lanthanum and tungsten co-doped HfO2, monoclinic P21/c polymorph, 12.5% and 6.25% of cation sites respectively, stress-free, one quasi-random Hf26La4W2O64 cell | DFT (PBEsol) (remark: not checked against measurements; the monoclinic phase is strongly distorted) | relative energy (polar Pca2_1 phase = 0) -36.8 meV per formula unit